First-principles data

Q: What does DFT (r2SCAN) give for samarium dihydride in Fm3̄m?
A: The mean interband ε2 from 800 to 2500 nm is 0.00.